Simulation summary

Task: estimate the r²SCAN result for C on O's site with added H near the interface of amorphous SiO2 on amorphous InGaZnO4 (model 2) (1.9 Å into the amorphous InGaZnO4 from interface 1) (remark: one site in one model; the passivant doesn't stay bonded at the defect; its depth differs with its charge; this method missed its lab check).
Answer: r(O-H) at charge +7 0.973 Å, harmonic O-H stretch wavenumber, charge state +7 3668 cm-1, anharmonic O–H stretching frequency, charge state +7 3495 cm-1, harmonic ω(O-D) at charge state +7 2670 cm-1 and anharmonic stretch wavenumber of the O-D bond, charge +7 2578 cm-1

Q: What does r²SCAN give for an O vacancy with added H near the interface of amorphous ZrO2 on amorphous Al2O3 (5.4 Å into the amorphous ZrO2 from interface 1) (remark: one site in one model; the passivant doesn't stay bonded at the defect; this method missed its lab check)?
A: The r(O-H) at charge +3 is 0.970 Å, the harmonic O-H stretch wavenumber, charge state +3 is 3652 cm-1, the anharmonic O–H stretching frequency, charge state +3 is 3463 cm-1, the harmonic ω(O-D) at charge state +3 is 2659 cm-1 and the anharmonic stretch wavenumber of the O-D bond, charge +3 is 2558 cm-1.

Task: estimate the r²SCAN result for an O vacancy with added 2 H near the interface of amorphous Al2O3 on amorphous SiO2 (5.2 Å into the amorphous Al2O3 from interface 1) (remark: one site in one model; this method missed its lab check).
Answer: r(O-H) at charge +2 1.021 Å, harmonic O-H stretch wavenumber, charge state +2 2620 cm-1, anharmonic O–H stretching frequency, charge state +2 2154 cm-1, harmonic ω(O-D) at charge state +2 1907 cm-1 and anharmonic stretch wavenumber of the O-D bond, charge +2 1650 cm-1